DFT results

crystal; space group; theory; remark; total magnetic moment per atom [μB per atom]
cubic HfNiSb; F-43m; r2SCAN; -; 0.00
Na2CdTe2; Ibam; r2SCAN+rVV10; -; 0.00
NaCl-type LaS; -; r2SCAN; -; 0.00
trigonal Au3KS2; P-3m1; r2SCAN; -; 0.00
orthorhombic Ga4LuNi; Cmcm; PBEsol; -; 0.00
CaC6; R-3m; r2SCAN; -; 0.00
orthorhombic LiN3SrW; Pna2_1; r2SCAN; -; 0.00
cubic AlRe2Ta; Fm-3m; r2SCAN; -; 0.00
hexagonal C2GaNb4Zn; P-6m2; r2SCAN; -; 0.00
monoclinic In2Se3; Cc; r2SCAN+rVV10; -; 0.00
CsRh2Si2; I4/mmm; r2SCAN+rVV10; -; 0.00
trigonal SeTeTi; P3m1; r2SCAN; -; 0.00
Zr2PN; P63/mmc; PBEsol; -; 0.00
rhombohedral BiO6SbSr2; R-3; HSE06; -; 0.00
orthorhombic C4Lu2RuSc; Immm; r2SCAN; -; 0.00
Li2Cd3SiAs4; C2; r2SCAN; -; 0.00
monoclinic BeK2O10Si4; P2_1/c; r2SCAN; -; 0.00
orthorhombic BaBrI; Pnma; r2SCAN+rVV10; -; 0.00
tetragonal Ca3Cl2Cu2O4; I4/mmm; r2SCAN; -; 0.00
CaZn2Al3; P6/mmm; r2SCAN; -; 0.00
cubic PdPrSb; F-43m; r2SCAN; 4f moments left out; 0.00
orthorhombic CCuNaO3; Ibca; r2SCAN+rVV10; -; 0.00
Be2Sb2O5; C2/c; r2SCAN; -; 0.00
monoclinic CsO8P2Ta; P2_1/m; r2SCAN; -; 0.00
hexagonal OsPZr; P-62m; PBEsol; -; 0.00
rhombohedral AgLi8Sr; R-3m; r2SCAN; -; 0.00
monoclinic Al2S2Se; Cc; r2SCAN+rVV10; -; 0.00
BeSn(BO3)F; P3; r2SCAN+rVV10; -; 0.00
tetragonal In2Te4Zn; I-4; r2SCAN+rVV10; -; 0.00
rhombohedral BaO3Po; R-3c; r2SCAN+rVV10; -; 0.00
MgBrCl; P3m1; r2SCAN+rVV10; -; 0.00
rhombohedral Na4RbSbSn; R3m; r2SCAN; -; 0.00